We ran TASK on an O vacancy near the interface of monoclinic ZrO2(001) on amorphous SiO2 (4.6 Å into the amorphous SiO2 from interface 2, at a site bonded to 2 Si) (remark: one site in one model; not converged with the cell's size; the same calculation in HSE06 missed its lab check) and found that its thermodynamic transition level ε(+2/0) referenced to the valence band maximum of monoclinic ZrO$_2$ is 1.40 eV.